Simulation summary

Compound; System; Functional; Remark; Result
Si(100)-(2×1) with two F atoms per dimer, one at each end; "surface F atom (bonded to Si, and to Al of the adsorbate; 0.1 Å above the adsorbate-free surface's top heavy atom) beside intact adsorbed AlMe3, coverage 0.85 per nm²"; r2SCAN on r2SCAN+rVV10 geometries; at best metastable, as a reacted form is lower; "F Bader charge (ground state) -0.91 e; Bader atomic charge q(F) in the core-hole final state, hole charge counted -0.12 e"
hydroxylated (0001) surface of hexagonal La2O3 with 10.0 OH groups per nm²; "F atom (bonded to La of the surface; accepting 3 H bonds from O) of reacted HF (split into F (on La) and H (on O)), coverage 0.83 per nm²"; r2SCAN on r2SCAN+rVV10 geometries; "one of several forms of this termination; the surface is metastable, as it has a lower form; other products may be lower"; F Bader charge (ground state) -0.82 e